Calculated properties

Q: What does r2SCAN give for tetragonal V₅Sr₂O₉ in P4/mmm, no. 123 (remark: the magnetic order is undecided)?
A: The maximum local magnetic moment is 0.77 μ_B, the μ_0M is 0.01 T and the unsigned degree of spin polarisation at E_F is 29 %.

Q: What does HSE06 give for Ni7Mn8O24 in P3?
A: The maximum local magnetic moment is 2.56 μ_B, the μ_0M is 0.19 T and the energy change from FM to the most stable non-FM ordering is -54 meV per magnetic atom.